DFT results

barium strontium zirconium oxide Ba₅SrZrO₈ (Immm, no. 71) | SevenNet-l3i5 (machine-learned potential) | transverse speed of sound in a polycrystal 2.788 km/s | elastic Debye temperature 334.4 K
Mg₃Zr₂TaZn₃Sn₃ (P1̄, no. 2) | PET-MAD-S 1.6 (machine-learned potential) | transverse speed of sound in a polycrystal 2.495 km/s | elastic Debye temperature 308.9 K
intermetallic Nb₆CoRh (Pm3̄, no. 200) | MACE-MPA-0 (machine-learned potential) | transverse speed of sound in a polycrystal 3.005 km/s | elastic Debye temperature 391.4 K
Hg₄PoTe₃ (Pm3̄m, no. 221) | PET-MAD-S 1.6 (machine-learned potential) | transverse speed of sound in a polycrystal 1.353 km/s | elastic Debye temperature 147.5 K
intermetallic MnCo₅Ga₂ (I4/mmm, no. 139) | PBEsol | transverse speed of sound in a polycrystal 3.074 km/s | elastic Debye temperature 457.5 K
Ag2Cu4AsPS8 (Pm) | PET-OMat-S (machine-learned potential) | transverse speed of sound in a polycrystal 2.163 km/s | elastic Debye temperature 269.8 K
Pt₄Ag₂Se₃S₃ (P3m1, no. 156) | r2SCAN | transverse speed of sound in a polycrystal 1.565 km/s | elastic Debye temperature 193.7 K
hafnium titanium rhodium silicide HfTi₃Rh₄Si₄ (Pm, no. 6) | PET-OMat-S (machine-learned potential) | transverse speed of sound in a polycrystal 3.225 km/s | elastic Debye temperature 436.0 K
Sc3Ag3TeSe5 (P31m) | r2SCAN | transverse speed of sound in a polycrystal 1.838 km/s | elastic Debye temperature 217.8 K
Y4BSe2S (Cmmm) | r2SCAN | transverse speed of sound in a polycrystal 3.287 km/s | elastic Debye temperature 383.8 K
Sc₃AsSeS (Imm2, no. 44) | PBEsol | transverse speed of sound in a polycrystal 3.479 km/s | elastic Debye temperature 432.2 K
intermetallic ZnInAl₁₀ (C2/m, no. 12) | MACE-MPA-0 (machine-learned potential) | transverse speed of sound in a polycrystal 2.394 km/s | elastic Debye temperature 311.5 K
silver gold tantalum sulfide AgAuTa₂S₆ (C2/m, no. 12) | MACE-MPA-0 (machine-learned potential) | transverse speed of sound in a polycrystal 1.922 km/s | elastic Debye temperature 240.8 K
Mg₄Zn₂Cd₂TeSSe₆ (Cm, no. 8) | PET-OMat-S (machine-learned potential) | transverse speed of sound in a polycrystal 2.020 km/s | elastic Debye temperature 224.7 K
BaSrMg₄Ti₄O₁₄ (Cm, no. 8) | SevenNet-l3i5 (machine-learned potential) | transverse speed of sound in a polycrystal 3.708 km/s | elastic Debye temperature 539.2 K
intermetallic MnNi₃Sn₈ (P422, no. 89) | MACE-MPA-0 (machine-learned potential) | transverse speed of sound in a polycrystal 1.971 km/s | elastic Debye temperature 242.9 K
Zr₂Hf₄SeS (Amm2, no. 38) | HSE06 | transverse speed of sound in a polycrystal 2.458 km/s | elastic Debye temperature 302.6 K
Ga2Sn4BiAs (I-4) | r2SCAN | transverse speed of sound in a polycrystal 2.052 km/s | elastic Debye temperature 215.4 K
rubidium potassium gallium hydride RbK₃Ga₄H₄ (Pm, no. 6) | SevenNet-l3i5+D3(BJ) (machine-learned potential) | transverse speed of sound in a polycrystal 1.961 km/s | elastic Debye temperature 234.6 K
BaSeS (Cc) | PBEsol | transverse speed of sound in a polycrystal 1.659 km/s | elastic Debye temperature 178.5 K
Ba₂Ga₂Al₂Se₇S (Cm, no. 8) | PET-OMAD-S+D3(BJ) (machine-learned potential) | transverse speed of sound in a polycrystal 1.924 km/s | elastic Debye temperature 214.7 K
intermetallic Pt₂Co₃Ni₂Al₇ (P2/m, no. 10) | SevenNet-l3i5 (machine-learned potential) | transverse speed of sound in a polycrystal 2.208 km/s | elastic Debye temperature 319.1 K
intermetallic Fe₃CoPt₂Ni₆ (Pm, no. 6) | EAM (force field) | transverse speed of sound in a polycrystal 2.197 km/s | elastic Debye temperature 327.2 K
Zr₂GaSe₃S (C2/m, no. 12) | PET-OMat-S (machine-learned potential) | transverse speed of sound in a polycrystal 2.052 km/s | elastic Debye temperature 228.4 K